| crystal | symmetry | case | theory | remark | theoretical band gap [eV] | experiment |
|---|---|---|---|---|---|---|
| HgZn4S2Te3 | Cm | -1.5% biaxial strain in the (001) plane | DFT-PBEsol | - | 0.54 | - |
| chalcopyrite AgGaS2 | I-42d | +3.6% biaxial strain in the (100) plane | SCAN | - | 1.34 | unstrained AgGaS2 (I-42d): band gap 2.75 eV (298 K) |
| α-silver gallium oxide | - | uniaxial [0001] strain of +1.6% | LAK | - | 1.08 | unstrained AgGaO2 (α, delafossite, R-3m): band gap 2.38 eV |
| Be2Cd3Se4Te | Imm2 | - | DFT-HSE06 | - | 1.57 | - |
| Fe5GaGe2 | I4/mmm | - | PBEsol+DMFT | - | 0.00 | - |
| Bi3As5Te6 | Pm | +2% biaxial strain in the (001) plane, other dimensions held | DFT-HSE06 | - | 0.00 | - |
| POF | P21 | uniaxial [001] strain of +1.2% | HSE06+D3 | - | 5.37 | - |
| C14H14N4O6 | P-1 | uniaxial [010] strain of -2.4% | RS-DDH | - | 5.24 | - |
| vanadium monoxide | F-43m | - | r2SCAN+SOC | not the ground state | 0.00 | - |
| B5AlN4Sb2 | R3 | - | DFT-HSE06 | doubtful | 0.34 | - |
| Cd2Zn2Y2Mg | P-1 | 43% unlike-species pairs, P-1 ordering | DFT-HSE06 | - | 0.00 | - |
| C3H12AlN | R3m | at 1 GPa | HISS | - | 7.35 | - |
| cesium silver antimony chloride double perovskite | Fm-3m | - | evGW0@r2SCAN | - | 2.62 | - |
| TaTe3Se | Ama2 | - | DFT-HSE06 | - | 0.00 | - |
| MoHfSnS6 | P3m1 | P = 4 GPa | HISS | - | 0.00 | - |
| Te2O2SeS | Pm | +2% biaxial strain in the (001) plane | CAM-B3LYP | - | 4.73 | - |
| Zn4AuEr | F-43m | - | DFT-PBEsol | - | 0.00 | - |
| HfNbMo2S8 | P-6m2 | - | HSE06+D3(BJ) | - | 0.00 | - |
| PdCs2O2 | Immm | - | HLE17 | - | 1.09 | - |
| selenium dioxide | P1 | - | DD-r2SCANH | - | 5.78 | - |
| SnCs2BrCl3I2 | Amm2 | - | evGW0@r2SCAN | - | 3.73 | - |
| Sn2NbSe2S4 | C2/m | biaxially strained by +1.5% in the (001) plane | rVV10 | - | 0.00 | - |
| CuNi2Co7 | P3m1 | P = 4 GPa | DFT-PBEsol | - | 0.00 | - |
| tungsten | Fd-3m | - | DFT-PBEsol | - | 0.00 | W (Im-3m): band gap 0 eV (a metal, no gap) |
| Pd6MnNb | P4/mmm | - | DFT-r2SCAN | - | 0.00 | - |
| TiSnF6 | Fm-3m | - | B3LYP | - | 4.08 | - |
| Ga2B4N3As3 | Amm2 | - | r2SCAN+D3(BJ) | - | 0.71 | - |
| Cu6WTi2 | P6/mmm | P = 4.5 GPa | PBEsol+DMFT | - | 0.00 | - |
| B-vanadium pentoxide | - | - | sX-LDA | - | 2.46 | V2O5 (Pmmn): band gap 2.17 eV (n-type, bulk oxide) |
| MnNa2F4 | Fmmm | - | DFT (LDA) | - | 0.87 | - |
| MgZn3S3Te | P3m1 | +2.25% shear strain between [0001] and [1-100] | PBEsol0 | - | 1.91 | - |
| Mn2TaB4 | Immm | - | DFT-r2SCAN | - | 0.00 | - |